Calculated properties

r2SCAN predicts that NbRuPtGa in I-4m2 has an absorptive part of the interband relative permittivity at 0.5 eV of 53, an absorptive part of the interband relative permittivity at 0.75 eV of 49, an absorptive part of the interband relative permittivity at 1 eV of 35, an absorptive part of the interband relative permittivity at 1.25 eV of 29, an absorptive part of the interband relative permittivity at 1.5 eV of 37 and an absorptive part of the interband relative permittivity at 2 eV of 26.